Simulation summary

| Formula | Symmetry | Functional | Conduction-band effective mass [m₀] |
|---|---|---|---|
| HfZrGe<sub>2</sub>O<sub>8</sub> | Pmmm | r2SCAN | 0.28 |